{"compound": "HI/Ir(111)", "method": "rev-vdW-DF2", "remark": "some starts fell apart, so it may be short-lived", "ZPE change on adsorption [eV]": 0.03, "adsorbate net charge from Bader charge analysis [e]": 0.26, "work function change upon adsorption at one adsorbate per 1.03 nm² [eV]": -0.84, "wavenumber of the stiffest harmonic adsorbate mode [cm⁻¹]": 2022}
{"compound": "α-quartz SiO2(0001) slab at a geminal hydroxyl coverage of 9.7 OH/nm²", "system": "etch step (*O)SiF3 + Cl2(g) → *OCl + SiClF3(g) (Cl2 breaking the last Si-O back bond; once the site has reacted with 1 HF), 1.44 nm² supercell", "method": "transition-state theory on HSE06-D3(BJ)//r2SCAN+rVV10 with a ωB97M-V cluster correction", "remark": "r2SCAN+rVV10 missed its lab check on barriers; a lower path may exist", "base-10 logarithm of the reaction rate in s⁻¹ per unoccupied site, starting from the gaseous reactant at 1 Torr and 25 °C": -57.4, "base-10 logarithm of the reaction rate in s⁻¹ per unoccupied site, starting from the gaseous reactant at 1 Torr and 250 °C": -32.1, "base-10 logarithm of the reaction rate in s⁻¹ per unoccupied site, starting from the gaseous reactant at 1 Torr and 600 °C": -18.4, "log10 of the rate constant in s⁻¹ for reaction from the adsorbed state at 25 °C": -50.7, "log10 of the rate constant in s⁻¹ for reaction from the adsorbed state at 250 °C": -24.2}
{"compound": "gas-phase dissociative ionization e⁻ + BMe(NEt2) → BMe + NEt2⁺ (rearranged) + 2 e⁻", "method": "ωB97M-V//ωB97X-D3(BJ)", "remark": "not checked against measurements", "thermochemical threshold E_th(0 K) [eV]": 9.06}
{"compound": "a-HfO2 with OH coverage of 6.7 nm⁻²", "system": "C atom (bonded to 3 H and C) of intact adsorbed acetic acid, surface coverage 0.84 nm⁻²", "method": "PBEsol ΔSCF on r2SCAN+rVV10 geometries", "remark": "not checked against measurements; one small patch, and a learned potential made the glass", "ΔBE(C 1s) vs. C bonded to 3 H and C in AcOH(g) [eV]": -0.97}
{"compound": "FeSi-type cobalt monosilicide", "system": "silicon-site vacancy", "method": "r2SCAN meta-GGA", "remark": "not checked against measurements", "defect relaxation volume [Å^3]": 0.2, "difference in total spin moment between the defective and perfect supercells, M(defect) − M(perfect) [μB]": 5.8, "biaxial strain coefficient of the formation energy, (001) plane, tensile strain positive [meV/%]": -3, "formation energy change per unit tensile strain under [100] uniaxial stress [meV/%]": -1}
{"compound": "amorphous Ga-Zn mixed oxide with a molar Ga-to-Zn ratio of 1:2", "system": "O atom (bonded to 1 Ga and 3 Zn; 2.89 Å from the defect) at an O vacancy (charge 0; the missing O was bonded to 2 Ga and 1 Zn; nearest metals Ga at 1.5 Å, Ga at 1.6 Å, Zn at 2.0 Å, Zn at 2.7 Å and Zn at 3.6 Å)", "method": "HSE06 on r2SCAN geometries", "remark": "such values missed their lab check; a learned potential made the glass", "¹⁷O quadrupolar coupling constant C_Q [MHz]": 1.91}
{"compound": "amorphous InGaZnO4 of low density (5.24 g/cm³)", "system": "O atom (bonded to 3 In; 3.31 Å from the defect) at interstitial H (charge -1; as a hydroxyl; nearest metals Ga at 2.5 Å, In at 2.6 Å, In at 2.9 Å, Ga at 2.9 Å and In at 3.0 Å)", "method": "HSE06 on r2SCAN geometries", "remark": "such values missed their lab check; a learned potential made the glass; metals trap two of the electrons, and in HSE06 such forms are almost never as stable as charge +1; includes a lasting rearrangement of the glass", "¹⁷O quadrupolar coupling constant C_Q [MHz]": 6.18}
{"compound": "oxidative attack of Br2 on the In–N bond of the In(OH)2(H2O)–NH2 cluster model of InN in water", "system": "3 extra explicit H2O, [etchant] = 1 M, multistep oxidation pathway", "method": "ωB97M-V/SMD//B3LYP-D4", "remark": "this method missed its lab check; the change with temperature is unreliable; rough, as its top isn't a saddle; the metal has fewer neighbors than in many solids, so may react far more easily than its film; the metal may hold too few waters; ωB97M-V's barriers on metals are below measured ones", "Gibbs free energy of activation ΔG‡ at 80 °C for the greatest climb from the reactants or any previously reached minimum [kJ/mol]": 77.7, "log10 of the pseudo-first-order Eyring rate constant per bond in s⁻¹ at 80 °C and 1 mol/L etchant": 1.4}
{"compound": "bare Co(0001)", "system": "surface Co atom (bonded to 9 Co, and to Si of the adsorbate; level with the adsorbate-free surface's top heavy atom; one of 2 alike) beside the adsorbed product of the step SiMe3* → SiMe2* + Me* (earlier: SiMe3(NMe2) dissociates at its bond to NMe2), coverage 1.19 per nm²", "method": "RPBE ΔSCF on r2SCAN+rVV10 geometries", "remark": "its lab check passed, but had no case like this; its calibration, in a metal, may not carry over; the product may have lower forms; about the mean of a spin-split line", "Co 2p3/2 BE (vs. E_F, one-point calibration to experiment) [eV]": 778.22}
{"compound": "bare W(110)", "system": "Mo atom (in MoO2; bonded to 2 O, and to 3 W of the surface) of the adsorbed product of the step MoO2Cl* → MoO2* + Cl* (earlier: MoO2Cl2 dissociates at its bond to Cl), coverage 0.88 per nm²", "method": "RPBE ΔSCF on r2SCAN+rVV10 geometries", "remark": "not checked against measurements; the product may have lower forms; less sure for a transition metal in a compound", "Mo 3d5/2 core-electron binding energy shift (ΔCEBE) from Mo attached to 2 O and 2 Cl in an isolated MoO2Cl2 molecule after adding the work function of the surface without adsorbate [eV]": -7.16}
{"compound": "the reaction Co(CH3C(O)CHC(CH2)O)* → Co* + CH3C(O)CHC(CH2)O* on Al/Co-terminated CoAl(110)", "method": "harmonic transition-state theory on RPBE//rev-vdW-DF2", "remark": "may include the slab's own magnetism; the program warned about an electronic state; the saddle has no imaginary mode on a rigid slab", "common logarithm of the rate constant of the back reaction in s⁻¹ per site, at 300 °C and unit coverages": 8.9}
{"compound": "cleavage of the Si–O bond in Si(OSiH3)(CH3)2-OSiH3, a molecular model of low-k organosilicate glass, by the F⁻ ion in water", "system": "1 M etchant, +3 explicit H2O, direct reaction, no adduct formed", "method": "ωB97M-V/C-PCM//B3LYP-D4", "remark": "this method missed its lab check; a lower path may exist", "Gibbs free energy of activation ΔG‡ at 25 °C for the greatest climb from the reactants or any previously reached minimum [kJ/mol]": 131.3, "log10 of the pseudo-first-order Eyring rate constant per bond in s⁻¹ at 25 °C and 1 mol/L etchant": -10.2}
{"compound": "amorphous In-Ga-Zn oxide (In:Ga:Zn = 4:2:3)", "system": "O atom (neighbours Ga at 1.80 Å (which has 3 O), Zn at 1.97 Å (4 O), In at 2.05 Å (5 O); 2.92 Å from the defect) at an O vacancy (charge +1; the missing O was bonded to 1 In, 1 Ga and 2 Zn; nearest metals Ga at 1.7 Å, Zn at 2.1 Å, Zn at 2.2 Å, In at 2.4 Å and Zn at 3.5 Å)", "method": "r2SCAN meta-GGA", "remark": "a learned potential made the glass; this form is never the stable one in HSE06", "s-projected atomic spin population (PAW sphere) [electrons]": 0.005, "p contribution to the atom's net spin in its projector augmented-wave (PAW) sphere [electrons]": 0.046}
{"compound": "gaseous Ir(NH3)", "system": "name: ammineiridium", "method": "binary-encounter-Bethe (BEB) theory on Hartree-Fock orbitals with an ωB97M-V threshold", "remark": "not checked against measurements; Hartree-Fock's electronic state may differ from DFT's", "k_iz (Maxwellian, T_e = 2 eV) [m³/s]": 1.5e-15, "k_iz (Maxwellian, T_e = 3 eV) [m³/s]": 7.2e-15, "k_iz (Maxwellian, T_e = 5 eV) [m³/s]": 3e-14, "k_iz (Maxwellian, T_e = 10 eV) [m³/s]": 1.1e-13}
{"compound": "Ti-site-substituted SrTiO3 in the perovskite structure (1 Zr per 4 f.u.)", "system": "(110) layer biaxially strained by +2%, P1 space group, pseudocubic a axis no longer than b", "method": "PBEsol on r2SCAN+rVV10 geometries", "remark": "this method missed its lab check; for one orientation of the dopants", "high-frequency dielectric constant along a": 5.53, "optical dielectric constant along the b axis": 5.54, "clamped-ion dielectric constant in the c direction": 5.37}
{"compound": "CH3CH2CH2CH3/Pt(111)", "method": "detailed balance with unit sticking on r2SCAN+rVV10//rev-vdW-DF2", "remark": "the same calculation in rev-vdW-DF2 missed its lab check on binding energies", "log10 k_des(200 °C) in s⁻¹": 8.1, "log10 k_des(300 °C) in s⁻¹": 9.3, "log10 k_des(400 °C) in s⁻¹": 10.2}